At the r2SCAN+rVV10 level, monoclinic (P21/c) Hf0.5Zr0.5O2 (clamped to the polar phase's (001) plane at +2% biaxial strain, in its own lowest orientation, one quasi-random Hf16Zr16O64 cell) shows a mean BEC of Hf of 5.18 e, a mean BEC of Zr of 5.26 e and a mean BEC of O of -2.61 e.